Calculated properties

Within r2SCAN meta-GGA, Heusler SnPd2Sc is found to have a magnetization M of 0.00 Bohr magnetons per atom.
Ba7Sr16MgFe16N32 in Pm was studied in HSE06 hybrid DFT, where its computed bandgap energy equals 1.63 eV.
Within r2SCAN+rVV10, hexagonal InKSe in P63mc is found to have a mass density of 3.96 g/cm³, an energy above the lowest-energy combination of other phases of 121 meV atom⁻¹ and an E_coh per atom of 2.94 eV atom⁻¹.
Within r2SCAN meta-GGA, rhombohedral Nb4NaC3As2 in R-3m is found to have a B0 of 145 GPa.
hexagonal LiNaO in P63/mmc was studied in r2SCAN meta-GGA, where its magnetization M equals 0.00 Bohr magnetons per atom.
triclinic Cd7Mg16Sb2Te23 in P1 was studied in HSEsol, where its mean atomic volume equals 33.3 Å^3/atom.
monoclinic BiPbKTeO6 in P21 was studied in an optimally tuned hybrid (PBE-based, with a spin-orbit correction), where its computed Eg^dir − Eg (optimally tuned hybrid) equals 0.57 eV.
An interstitial H atom in tetragonal Y4Ca2O4TeF6 in I4/mmm was studied in r2SCAN, against HSE06's band edges, where its formation energy of H_i⁺ at the VBM equals 1.45 eV.